Formula; Case; Functional; Remark; Harmonic normal-mode frequency [cm^-1]; Harmonic wavenumber ν̃ of the deuterated analogue (D instead of H) [cm^-1]
α-cristobalite SiO₂(101) surface with 4.9 single silanol groups per nm²; "band of the O-H stretch of weakly hydrogen-bonded OH bonded to Si (the lower in wavenumber of 2 such; one mode per cell) at the reacting site before the step Al-O-H* + HfCl4 → Al-O-HfCl3* + HCl (earlier: AlMe3 monomer binds at O-H and loses Me as CH4, then H2O replaces the grafted group's Me with OH, releasing CH4 (twice)), slab model with a cell area of 1.6 nm²"; r2SCAN+rVV10; such values missed their lab check in r2SCAN+rVV10; 3705; 2699